First-principles data

| Compound | Symmetry | Case | Theory | Remark | Calculated band gap [eV] | expt. |
|---|---|---|---|---|---|---|
| HfAl2Mn3 | P4/mmm | +1.8% shear deformation between [100] and [001] | PBEsol+SOC | - | 0.0 | - |
| PtRh3 | Pmm2 | on the lattice of PtAu3 | DFT-LDA | - | 0.0 | - |
| Co2CrS4 | P-42m | - | HSE06 hybrid DFT | doubtful | 0.8 | - |
| Mg2Zn2S3Te | Amm2 | under 2 GPa | DD-r2SCANH | - | 2.7 | - |
| GaSc4InN6 | P3m1 | - | TASK | - | 1.3 | - |
| CsKAg2ZrS4 | P2 | - | DD-r2SCANH+SOC | - | 3.7 | - |
| rock-salt PbSe | Fm-3m | - | PBEsol+SOC | doubtful: the gap is so narrow that the bands may be crossed or inverted | 0.0 | band gap 0.27 eV (halite) |
| CdHgZn2Te4 | Cm | - | r2SCAN+D4 | - | 0.8 | - |
| Li6S2Se | I4/mmm | +0.75% (001) biaxial strain | MN12-SX | - | 4.0 | - |
| CsGeF3 | P21/m | - | HISS | - | 5.3 | - |
| GaAlAsSb | Pmc21 | -0.5% biaxial strain in the (100) plane | GGA-PBEsol | - | 0.2 | - |
| 6H-CdI2 | P3m1 | - | HSE06+D3(BJ) | - | 3.2 | CdI2 (phase not stated): band gap 3.1 eV (bulk) |
| Hf2TiC3 | I4/mmm | with the lattice vectors of Hf2ZrC3 | GGA-PBEsol | - | 0.0 | - |
| FePdNi | I4mm | - | r2SCAN meta-GGA | - | 0.0 | - |
| Al2In2N2PAs | Cm | - | GGA-PBEsol | - | 0.0 | - |
| Li2GeSe3 | Imm2 | - | HSE06 hybrid DFT | - | 1.5 | - |